Computed values

compound & system & functional & remark & result \\
\hline
vitreous La$_{2}$Si$_{2}$O$_{7}$ & reaction Si-O + HF → Si-F + H-O of one molecule with one Si-O bond, one scissile bond (1.63 Å, chosen for a low TS), attacked Si center bound to 4 O, leaving-group O to 1 Si and 2 La at 94° and 133° to the scissile bond & r2SCAN+rVV10 & this method missed its lab check on reaction energies; a learned potential made the glass; other bonds change too; the search is unsure in glasses with a metal; the molecule splits at another bond first; the attacked bond doesn't fully break & reaction energy (from the free gas and the empty glass, negative if favourable) -0.56 eV \\
breakdown of COOH already adsorbed on rhodium (100) into CO* and OH* & - & r2SCAN+rVV10//rev-vdW-DF2 & not checked against measurements & reaction energy (each species adsorbed separately) -0.63 eV \\
(101) surface of α-cristobalite SiO$_{2}$ with a single-silanol density of 4.9 nm⁻² & etch step (*CH2)(*O)2SiF + H(g) → (*CH2)(*O)SiF• + *OH (H• breaking the Si-O back bond, from the O side; CH2 in place of one of the site's O neighbours), cell area 1.63 nm² & RPBE//r2SCAN+rVV10 & not checked against measurements & reaction energy (from the separated reactants to the product) 1.11 eV \\
splitting of surface-bound CH$_{3}$OH into surface-bound CH$_{2}$OH and one H adatom on Mo(321) with C6H5C2H5 preadsorbed at an areal density of 1.2 nm⁻² & 1.67 nm² cell, PhEt: ethylbenzene & r2SCAN+rVV10//rev-vdW-DF2 & not checked against measurements & reaction energy (each species adsorbed separately) -0.85 eV \\
clean Si(001)-2×1 & reaction PH2C(CH3)3(g) → PHC(CH3)3* + H* (dissociative adsorption) at facing atoms of two dimer rows (bare Si and bare Si), 2.36 nm² cell & RPBE//r2SCAN+rVV10 & not checked against measurements; a state with two lone dangling bonds may have a lower, spin-polarized form & reaction energy (from the separated reactants to the product) -1.09 eV \\
reaction acac* → CH3C(CH)O* + CH3CO* on Co/Si-terminated CoSi2(110) & acac: acetylacetonate & rev-vdW-DF2 & not checked against measurements & reaction energy (each species adsorbed separately) -0.03 eV \\
SiHCl$_{3}$* → SiHCl$_{2}$* + Cl* step on a CoSi(100) slab with Co/Si termination and 0.6 iPr-dad per nm² already adsorbed & 1.56 nm² cell, iPr-dad: 1,4-diisopropyl-1,4-diazabutadiene & optB88-vdW//rev-vdW-DF2 & not checked against measurements & reaction energy (each species adsorbed separately) -0.24 eV \\
vitreous InGaZnO$_{4}$ & reaction Zn-O + HCl → Zn-Cl + H-O of one molecule with one Zn-O bond, at a representative 2.01 Å Zn–O bond, attacked Zn coordinated by 4 O, leaving O by 2 Zn and 2 In at 107°, 118° and 127° to the bond & rev-vdW-DF2 on r2SCAN+rVV10 geometries & the same calculation in r2SCAN+rVV10 missed its lab check on reaction energies; a learned potential made the glass; other bonds change too; the search is unsure in glasses with a metal; the molecule falls apart with no barrier; includes a lasting rearrangement of the glass & reaction energy (from the free gas and the empty glass, negative if favourable) 0.48 eV \\
Ru(CH$_{2}$C(CH)CH$_{2}$)(CO)$_{3}$(ad) → Ru(CO)$_{3}$(ad) + CH$_{2}$C(CH)CH$_{2}$(ad) on RuAl(110) (Al/Ru termination) & - & optB88-vdW//rev-vdW-DF2 & this method puts whole depositions too far uphill; a ligand is bound by another atom than usual & reaction energy (each species adsorbed separately) 0.39 eV \\
breakdown of CHOH already adsorbed on iridium (100) into CH* and OH* & - & RPBE//rev-vdW-DF2 & not checked against measurements & reaction energy (each species adsorbed separately) -0.69 eV \\
the reaction Si2H6* + Cl* → SiH3SiH2* + HCl* on Si-terminated PtSi(011) (axes b < a < c) precovered with 6.3 Cl per nm² & 1.58 nm² cell & RPBE//rev-vdW-DF2 & not checked against measurements; the layer rearranges into a higher form than its reference, and a lower one may exist & reaction energy (each species adsorbed separately) 0.47 eV \\
amorphous Si$_{2}$N$_{2}$O surface with 1.7 NH$_{2}$/nm², 3.4 OH/nm² and 3.4 NH/nm² & etch step (*N)(*O)2Si(NH2) + HF(g) + HF(g) → (*N)(*O)SiF(NH2) + *OH + HF(g) (HF breaking the Si-O back bond, with a second HF as the proton's relay), at the Si atom initially bonded to two O (1.63, 1.64 Å) and two N (1.71, 1.72 Å), 1.63 Å bond cleaved, 1.18 nm² surface cell & rev-vdW-DF2//r2SCAN+rVV10 & not checked against measurements; its edge-sharing tetrahedra may be unusually reactive; one patch of a glass that a learned potential made; one site of one small amorphous model; the surface is metastable, as it has a lower form & reaction energy (from the separated reactants to the separated products) -0.35 eV; reaction energy (from the separated reactants to the adsorbed products, before desorption) -0.99 eV \\